crystal, symmetry, system, theory, density of states within about 0.4 eV of the Fermi level [states/eV per atom]
NbSe8TaW2, "Pmm2, no. 25", "neutral V_{Se} defect (site 1 of 4), cell size N_atoms = 24", GFN1-xTB (tight binding), 0.395
ZrSi2, C2/c, -, rev-vdW-DF2, 0.247
C3NTi4, "R-3m, no. 166", "neutral N_{C} defect (site 2 of 2), cell size N_atoms = 32", r²SCAN, 0.236
TaMoC2, P-6m2, "neutral Ta vacancy, 36-atom cell", vdW-DF-C09, 0.453